DFT results

[ωB97X-D3(BJ)] gas-phase ligand exchange Rh(acac)(cod) + SiH(CH3)3 → RhH(cod) + Si(CH3)3(OC(CH3)(CHC(CH3)(O))), acac: acetylacetonate, cod: 1,5-cyclooctadiene: Rh–O interatomic distance for the bond that reacts in the first reactant = 2.05 Å, first-reactant Mayer bond order for the Rh–O bond that undergoes reaction = 0.70, Hirshfeld atomic charge on rhodium in reactant 1 = 0.34 e, d(Si–H) of the reacting bond in the second reactant = 1.49 Å, Si–H Mayer bond order in the second reactant (reacting bond) = 0.94, Hirshfeld charge on Si in the second reactant = 0.36 e
[ωB97X-D3(BJ)] transition state of the gas-phase protolysis Rh(C2H4)2(acac) + N2H4 → Rh(NH2NH)(C2H4)2 + Hacac, singlet path; Hacac: acetylacetone (enol), acac: acetylacetonate: Rh-O distance (breaking bond) = 2.16 Å, MBO of the breaking Rh–O bond = 0.19, H-N distance (breaking bond) = 2.40 Å, MBO of the breaking H–N bond = 0.00, distance between the Rh and N atoms of the bond being made = 1.98 Å, Mayer bond order of the incipient Rh···N bond = 0.68